Crystal, Symmetry, Case, Method, Volume per atom [Å3/atom]
GaAlB2N4, R3m, +2% biaxial strain in the (0001) plane, PET-MAD-S 1.6 (machine-learned potential), 8.6
PbSi₃CGe₃, "Pmm2, #25", +1.2% biaxial strain in the (100) plane, PBEsol, 20.6